| crystal | space group | system | theory | remark | surface energy [J/m²] |
|---|---|---|---|---|---|
| Pb4CdS5 | I4/m | (001)-oriented surface, film 8.8 angstroms in thickness | MS-PBEl | doubtful: it includes the strain energy of another functional's geometry | 0.2 |
| LuAu4 | I4/m | (110)-oriented surface, film 14.1 angstroms in thickness | BLYP | doubtful: it includes the strain energy of another functional's geometry | 0.7 |
| InAl3As3Sb | Cm | (010) surface, 6.3 Å film | mBEEF | doubtful: it includes the strain energy of another functional's geometry | 0.7 |
| K2MnCl4Br2 | I4/mmm | (101)-oriented surface, film 17.0 angstroms in thickness | r2SCAN meta-GGA | - | 0.1 |